At the TM level, cubic Li3Te in Pm-3m shows a cell volume per atom of 17.5 Å³/atom.